First-principles data

| formula | case | functional | remark | result |
|---|---|---|---|---|
| Q³ α-cristobalite SiO$_{2}$(101) surface (4.9 SiOH nm⁻²) | band of the O-H stretch of weakly hydrogen-bonded OH bonded to Si (one mode per cell) at the reacting site after the step O-H* + SiMe2(NMe2)2 → O-SiMe(NMe2)2* + CH4, A$_{cell}$ = 1.6 nm² | rev-vdW-DF2 | not checked against measurements; the product may have lower forms | infrared band strength per cell for out-of-plane polarisation 8.6 km/mol |
| Si(100)-(2×1) with coadsorbed OH and H (one pair per dimer, all OH along one edge of the dimer row) | band of the bend of OH bonded to Si (one mode per cell) at the reacting site before the step O-H* + SiMe3(NMe2) → O-SiMe3* + HNMe2, A$_{cell}$ = 1.2 nm² | r²SCAN+rVV10 | not checked against measurements; this method's intensities are noisy on Si and Ge, and weak ones by twofold or more | infrared band strength per cell for out-of-plane polarisation 17 km/mol |
| clean (0001) surface of ruthenium | band of the antisymmetric C-H stretch of CH3 bonded to C (2 modes per cell) at the reacting site after the step EtSH → SEt* + H* (EtSH dissociates at a bond to H), A$_{cell}$ = 1.0 nm² | rev-vdW-DF2 | not checked against measurements; the product may have lower forms | infrared band strength per cell for out-of-plane polarisation 5.1 km/mol |
| OH-terminated α-Al$_{2}$O$_{3}$(0001) with 15.3 bridging OH nm⁻² | band of the bend of OH bonded to two Al (the highest in wavenumber of 3 such; 4 modes per cell) at the reacting site before the step O-H* + O-HfCl3* → (O)2HfCl2* + HCl (earlier: HfCl4 binds at O-H and loses Cl as HCl), A$_{cell}$ = 1.4 nm² | r²SCAN+rVV10 | not checked against measurements | infrared band strength per cell for out-of-plane polarisation 54 km/mol |
| NH$_{2}$/NH-terminated β-Si$_{3}$N$_{4}$(0001) (6.0 NH$_{2}$ nm⁻², 6.0 NH nm⁻²) | band of the scissor of NH2 bonded to Hf and Si (one mode per cell) at the reacting site after the step N-H* + Hf(NMe2)4 → N-Hf(NMe2)3* + HNMe2, A$_{cell}$ = 1.5 nm² | rev-vdW-DF2 | not checked against measurements; the product may have lower forms | infrared band strength per cell for out-of-plane polarisation 3.9 km/mol |
| Ge(100)-(2×1) with coadsorbed OH and H (one pair per dimer, all OH along one edge of the dimer row) | band of the O-H stretch of OH bonded to Ge (3 modes per cell) at the reacting site before the step O-H* + Hf(NEtMe)4 → O-Hf(NEtMe)3* + HNEtMe, A$_{cell}$ = 1.3 nm² | GGA-PBEsol | not checked against measurements; rough, from few k-points | absolute IR intensity A per cell (E ∥ surface, both directions summed) 120 km/mol |
| HfO$_{2}$($\bar{1}$11) (monoclinic, hydroxylated, terminal OH 2.3/nm², bridging OH 2.3/nm²) | band of the Hf-O stretch of OH bonded to Hf and Zn (mixed with the skeletal bend at Zn bonded to C and two O; one mode per cell) at the reacting site after the step O-H* + ZnEt2 → O-ZnEt* + C2H6, A$_{cell}$ = 1.3 nm² | r²SCAN+rVV10 | not checked against measurements; the product may have lower forms | infrared band strength per cell for out-of-plane polarisation 17 km/mol |
| AlN(10-10), with one NH2 on each top Al and one H on each top N | band of the symmetric C-H stretch of CH3 bonded to Si (3 modes per cell) at the reacting site after the step N-H* + SiMe3(NMe2) → N-SiMe3* + HNMe2, 0.9 nm² cell | GGA-PBEsol | not checked against measurements; the product may have lower forms | infrared band strength per cell for out-of-plane polarisation 3.0 km/mol |